Calculations on Ba2SrHfTi2O9 (space group Cmmm) with HSE06 (remark: doubtful: it includes the strain energy of another functional's geometry) yield a ΔH_mix relative to Ba2SrTi3O9 (Cmmm) and Ba2SrHf3O9 (Cmmm) of 9.126 meV per atom.